TiGeSb (P4/nmm)
functional: DFT (r2SCAN)
net spin moment: 0.00 μB/atom

CaMn16O32 (Pm)
functional: r2SCAN+U
net spin moment: 0.00 μB/atom